{"compound": "barium tin oxide Ba6SnO8", "space_group": "Fm-3m", "method": "SevenNet-l3i5 (machine-learned potential)", "shear modulus (Hill average) [GPa]": 37.84, "Young's modulus (Hill average) [GPa]": 96.04, "elastic constant C11 [GPa]": 121.5, "elastic constant C12 [GPa]": 43.17, "elastic constant C44 [GPa]": 36.98, "Poisson's ratio (Hill average)": 0.269}
{"compound": "Sr4CaO5", "space_group": "I4/m", "method": "PBEsol+D3", "shear modulus (Hill average) [GPa]": 70.49, "Young's modulus (Hill average) [GPa]": 173.5, "elastic constant C11 [GPa]": 215.0, "elastic constant C12 [GPa]": 58.91, "elastic constant C13 [GPa]": 48.73}
{"compound": "Mn-Ag compound Mn3Ag5", "space_group": "P2/m", "method": "MACE-MPA-0 (machine-learned potential)", "shear modulus (Hill average) [GPa]": 28.63, "Young's modulus (Hill average) [GPa]": 77.46, "highest zone-centre vibration of the computed cell [cm⁻¹]": 184.9, "Poisson's ratio (Hill average)": 0.353, "longitudinal speed of sound in a polycrystal [km/s]": 3.827, "transverse speed of sound in a polycrystal [km/s]": 1.826}
{"compound": "Zn6S2SeTe3", "space_group": "P3m1", "method": "PET-OMat-S (machine-learned potential)", "shear modulus (Hill average) [GPa]": 23.66, "Young's modulus (Hill average) [GPa]": 61.25, "elastic constant C11 [GPa]": 85.98, "elastic constant C12 [GPa]": 32.51, "elastic constant C13 [GPa]": 28.19, "elastic constant C33 [GPa]": 97.58}
{"compound": "BaSrCuAsO", "space_group": "P-1", "method": "SevenNet-0+D3(BJ) (machine-learned potential)", "shear modulus (Hill average) [GPa]": 22.65, "Young's modulus (Hill average) [GPa]": 57.37, "highest zone-centre vibration of the computed cell [cm⁻¹]": 421.4, "Poisson's ratio (Hill average)": 0.267, "longitudinal speed of sound in a polycrystal [km/s]": 3.564, "transverse speed of sound in a polycrystal [km/s]": 2.010}
{"compound": "hafnium tantalum arsenide Hf2Ta3As4", "space_group": "Cm", "method": "PET-MAD-S 1.6 (machine-learned potential)", "shear modulus (Hill average) [GPa]": 60.56, "Young's modulus (Hill average) [GPa]": 152.8, "Poisson's ratio (Hill average)": 0.262, "longitudinal speed of sound in a polycrystal [km/s]": 4.089, "transverse speed of sound in a polycrystal [km/s]": 2.323, "elastic Debye temperature [K]": 284.6}
{"compound": "SnGe2O6", "space_group": "P-31m", "method": "MACE-MPA-0 (machine-learned potential)", "shear modulus (Hill average) [GPa]": 110.1, "Young's modulus (Hill average) [GPa]": 277.1, "elastic constant C11 [GPa]": 363.0, "elastic constant C12 [GPa]": 134.1, "elastic constant C13 [GPa]": 116.4, "elastic constant C33 [GPa]": 277.2}
{"compound": "W-Cr-Mn compound W2CrMn", "space_group": "Fm-3m", "method": "DFT-r2SCAN", "remark": "doubtful", "shear modulus (Hill average) [GPa]": 132.7, "Young's modulus (Hill average) [GPa]": 347.6, "elastic constant C11 [GPa]": 494.9, "Poisson's ratio (Hill average)": 0.310, "longitudinal speed of sound in a polycrystal [km/s]": 5.728, "transverse speed of sound in a polycrystal [km/s]": 3.006}
{"compound": "ecandrewsite (ZnTiO3)", "method": "DFT-PBEsol", "shear modulus (Hill average) [GPa]": 59.69, "Young's modulus (Hill average) [GPa]": 162.2, "elastic constant C11 [GPa]": 336.2, "elastic constant C12 [GPa]": 173.2, "elastic constant C13 [GPa]": 116.6}
{"compound": "Ca-Ga-Sn compound Ca3Ga4Sn2", "space_group": "C2/m", "method": "PET-OMat-S (machine-learned potential)", "shear modulus (Hill average) [GPa]": 23.30, "Young's modulus (Hill average) [GPa]": 58.74, "Poisson's ratio (Hill average)": 0.261, "longitudinal speed of sound in a polycrystal [km/s]": 3.919, "transverse speed of sound in a polycrystal [km/s]": 2.230, "elastic Debye temperature [K]": 252.2}
{"compound": "Ag-Co-Cu compound Ag2Co5Cu", "space_group": "Cmmm", "method": "EAM (force field)", "shear modulus (Hill average) [GPa]": 43.36, "Young's modulus (Hill average) [GPa]": 118.7, "Poisson's ratio (Hill average)": 0.368, "longitudinal speed of sound in a polycrystal [km/s]": 4.761, "transverse speed of sound in a polycrystal [km/s]": 2.173, "elastic Debye temperature [K]": 310.3}
{"compound": "cesium cerium chloride Cs2CeCl6", "space_group": "Fm-3m", "method": "PBEsol+U", "shear modulus (Hill average) [GPa]": 5.03, "Young's modulus (Hill average) [GPa]": 12.98, "elastic constant C44 [GPa]": 6.07, "Poisson's ratio (Hill average)": 0.290, "longitudinal speed of sound in a polycrystal [km/s]": 2.201}